First-principles data

## Ir(111), with a quarter layer of O in fcc hollows (2×2), surface Ir atom (bonded to 9 Ir, and to Si of the adsorbate; 1.2 Å below the adsorbate-free surface's top heavy atom) beside intact adsorbed SiH3, coverage 0.98 per nm²
PBEsol ΔSCF on r2SCAN+rVV10 geometries results
remark: its lab check passed, but had no case like this; at best metastable, as a reacted form is lower
core-level Ir 4f7/2 binding energy (from the Fermi level, calibrated to one measured line): 60.23 eV
core-level Ir 4f7/2 binding-energy shift (relative to the substrate's own line): -0.58 eV